According to LDA, TaRuPd4 [F-43m] has a density of states N(E) averaged over approximately E_F ± 0.2 eV of 1.033 states/eV per atom, a spin polarisation near the Fermi level of -4.89 % and a highest spin moment of any atom of 0.436 μB.
At the WC level, Ca3HfTiO7 [I4mm] shows a calculated E_gap of 1.74 eV.
According to PET-MAD-S 1.6+D3(BJ) (machine-learned potential), RbKNaSb [P63mc] has a G_VRH of 9.82 GPa, a polycrystalline Young's modulus (Hill) of 23.91 GPa, a relative energy vs. the P-3m1 polymorph of 4.60 meV/atom, a ν_VRH of 0.218, a longitudinal wave velocity of the polycrystalline aggregate of 3.066 km s⁻¹ and a shear sound speed (polycrystalline) of 1.841 km s⁻¹.
At the HISS level, Zr10CrW [P-1] (+1.6% biaxial strain parallel to (001), zero out-of-plane strain) shows a calculated E_gap of 0.00 eV.
At the HSE06 level, PtSe2O6F2 [P-3] shows a calculated E_gap of 0.00 eV.
According to SevenNet-0 (machine-learned potential), Ir2Cu4Al9 [P-3m1] has a compression modulus of 117 GPa.
According to PBEsol+D3(BJ), CaAuZn2Ga [I4mm] has a formation enthalpy of -0.42 eV per atom.
According to SCAN, LaY4ScO9 [Cm] has an electron band mass of 1.25 m0.
At the PBEsol level, Sr4ZnCdSn4O2S12 [P-4] (on the lattice of Sr4ZnCdGe4O2S12) (remark: doubtful) shows a hole effective mass (harmonic mean over directions) of 0.529 m0.
At the EAM (force field) level, Co3Pt2 [P-3m1] shows an atomic volume of 12.9 A^3/atom.
According to PBEsol, PtSiGe [I-4] has a density of states N(E) averaged over approximately E_F ± 0.4 eV of 0.342 states/eV per atom and an E − E(P4/nmm ordering) of 15.42 meV/atom.
According to r2SCAN, MoZr5N5 [C2/m] has a formation enthalpy of -1.50 eV per atom.